Calculated properties

r2SCAN+rVV10 run on Ge(100)-(2×1), with one H on each dimer atom, reaction Ge-H* + Zr(NMe2)4 → Ge-Zr(NMe2)3* + HNMe2 (ligand exchange on a hydrogen-ended surface), 1.28 nm² cell finished: ZPE correction to the activation barrier, relative to the adsorbed state = -0.03 eV, zero-point vibrational energy (ZPVE) correction to the TS energy, relative to the separated reactants = -0.02 eV, zero-point energy correction to the adsorption energy before reaction = 0.01 eV, change in zero-point energy from the separated reactants to the separated products = 0.12 eV
rev-vdW-DF2//r2SCAN+rVV10 run on Nb(110) surface carrying 26.1 adsorbed hydrogen atoms per nm², with no termination before adsorption, 0.92 nm² cell (remark: r2SCAN+rVV10 missed its lab check on level shifts) finished: vacuum level relative to the Fermi level = 4.56 eV, ΔWF vs. unmodified surface = -0.16 eV
harmonic transition-state theory on rev-vdW-DF2 run on surface reaction HfNF2* + H* ⟶ HfNF* + HF* on the Hf/N-terminated HfN(100) slab (remark: this method missed its lab check on barriers; freeing the products takes more than this barrier; the path's real top is probably higher; a lower minimum lies just before the saddle; only an estimate, as no saddle converged; a reactant or product has no intact minimum) finished: log10 of the forward rate constant in s⁻¹ at 200 °C, per site at unit coverages = -14.5, log10 of the forward rate constant in s⁻¹ at 300 °C, per site at unit coverages = -9.6, log10 of the forward rate constant in s⁻¹ at 400 °C, per site at unit coverages = -6.1
r2SCAN+rVV10 run on (100) facet of LiF, ligand transfer F* + SiBr(CH3)3 → Br* + SiF(CH3)3, which hands Br to a top Li atom (originally bonded to 5 F), 1.18 nm² cell finished: ZPE correction to the activation energy from the adsorbed state = -0.01 eV, ZPE correction to E_TS (referenced to separated reactants) = -0.02 eV, zero-point correction to the adsorption energy before reaction = 0 eV
RPBE//rev-vdW-DF2 run on reaction IrCp(CO)2* → Ir(cyclo[CCHCHCHCH])(CO)2* + H* on Ir(211) precovered with 5.5 H per nm², 1.82 nm² cell finished: apparent activation barrier, referenced to the gas-phase reactant = -0.51 eV, coverage-induced shift of the transition-state energy from its clean-surface value, both relative to the gas phase = 1.51 eV
r²SCAN run on wurtzite ZnS with Mg on 25% of the cation sites, stress-free, one quasi-random Zn36Mg12S48 cell, uniform polarization reversal through the layered hexagonal structure finished: switched charge density along c divided by two (P_s) = 61.3 μC/cm²
a mean-field microkinetic model on rev-vdW-DF2 (worse than guessing on published processes) run on thermal ALD of copper onto Cu(111) with alternating Cu(P(CH3)3)Cp and O3 pulses, precursor first, doses: 10 Pa for 2 s then 100 Pa for 10 s, with 5 s purges (remark: this model missed its lab check; the growth of metal is probably false, as such processes give oxides; the precursor already loosens a ligand as it lands; the model has no sink for the precursor's carbon, so any that stays limits growth; saturation is unsure, as dense layers rebuild the surface; self-limited growth) finished: net number of Cu atoms deposited per unit area per cycle at 200 °C = 4.4 atoms/nm², net number of Cu atoms deposited per unit area per cycle at 300 °C = 4.7 atoms/nm², net number of Cu atoms deposited per unit area per cycle at 400 °C = 5.2 atoms/nm²
r2SCAN+rVV10 run on polar orthorhombic (Pca21) Hf0.5Zr0.5O2 with Al on 6.25% of the cation sites and compensating vacancies on 1.56% of the O sites, (001) film at +1% biaxial strain, one quasi-random Hf15Zr15Al2O63 cell, uniform polarization reversal with the polar and spacer layers swapping roles (remark: not checked against measurements) finished: energy barrier to polarisation reversal, ΔE_b = 22.9 meV per formula unit, energy difference between the reversed and initial states at fixed dopant positions = 17.2 meV per formula unit, switched charge density along c divided by two (P_s) = 38.5 μC/cm²